{"compound": "monoclinic YAl3N4", "space_group": "Cm", "system": "Sc_{Y}, ordered phase of the alloy", "method": "DD-RSH-CAM", "remark": "this charge state isn't settled", "nearest-neighbour Sc–N distance, charge state +2 [Å]": 2.00, "displacement of Sc from the lattice site in charge state +2 [Å]": 0.28, "nearest-neighbour Sc–N distance, charge state +1 [Å]": 2.00, "displacement of Sc from the lattice site in charge state +1 [Å]": 0.05, "nearest-neighbour Sc–N distance, charge state 0 [Å]": 2.00, "displacement of Sc from the lattice site in charge state 0 [Å]": 0.01}
{"compound": "orthorhombic Si2CN4", "space_group": "Aea2", "system": "Sc_{Si}", "method": "r2SCAN", "nearest-neighbour Sc–N distance, charge state 0 [Å]": 2.01, "displacement of Sc from the lattice site in charge state 0 [Å]": 0.30, "nearest-neighbour Sc–N distance, charge state -1 [Å]": 2.03, "displacement of Sc from the lattice site in charge state -1 [Å]": 0.35}